1. orthorhombic MoWO6 in Amm2, sheet, thickness 1 layer: r2SCAN (remark: doubtful) valence band maximum below the vacuum level 8.4 eV